Computed values

With DFT (r2SCAN), we obtain for the (100) surface of Sr3Al2Ge4 (space group C2/m) a surface energy of 0.71 J/m².
Calculations on the (10-11) surface of InSnS3 (space group P-31m) with r2SCAN+rVV10 yield a surface energy of 0.25 J/m².